We ran HSE06 on r2SCAN+rVV10 geometries on calcium-doped o-HfO2 (Pbcn), dopant content 3.12% of cation sites, compensating oxygen-vacancy content 1.56% of oxygen sites (on a (001) polar-phase template at -3% epitaxial strain, in its own energetically favored orientation, one Hf31CaO63 quasirandom configuration) (remark: not checked against measurements) and found that its highest filled level relative to the polar Pca21 film's (aligned at the anions) is -0.31 eV and its lowest empty level relative to the polar Pca21 film's (aligned at the anions) is -0.34 eV.
When t-phase ZrO2 (space group P42/nmc) (epitaxial constraint: polar phase (111), biaxial strain -1%, orientation chosen by lowest energy for this phase) is calculated with HSE06 on r2SCAN+rVV10 geometries (remark: not checked against measurements), the highest filled level relative to the polar Pca21 film's (aligned at the anions) is -0.16 eV and the lowest empty level relative to the polar Pca21 film's (aligned at the anions) is -0.01 eV.